Simulation summary

| compound | symmetry | method | result |
|---|---|---|---|
| Y2RhPd3Ge4 | P-4m2 | r²SCAN | real part of the dielectric function at 633 nm -5.3; imaginary part of the relative permittivity at 633 nm 14 |
| Ga2Ir2Ta2Zr | R-3m, rhombohedral | r²SCAN | reflectance at 450 nm 51 %; reflectance at 550 nm 46 %; reflectance at 633 nm 45 %; reflectance at 650 nm 44 % |
| TaFe3B2 | P6/mmm | r²SCAN | imaginary part of the dielectric constant due to interband transitions at 0.5 eV 79; imaginary part of the dielectric constant due to interband transitions at 0.75 eV 83; imaginary part of the dielectric constant due to interband transitions at 1 eV 57; imaginary part of the dielectric constant due to interband transitions at 1.25 eV 43; imaginary part of the dielectric constant due to interband transitions at 1.5 eV 31; imaginary part of the dielectric constant due to interband transitions at 2 eV 19 |
| SnPb2S3 | Imm2, orthorhombic | r²SCAN+rVV10 shifted to the HSE06 gap | calculated absorption onset relative to the band gap 0.17 eV; energy at which direct absorption first reaches 10 per micrometre 1.46 eV; direct absorption coefficient at 589 nm 28 per μm; ideal solar cell efficiency for a 0.5 μm thick absorber with direct absorption only 8.3 % |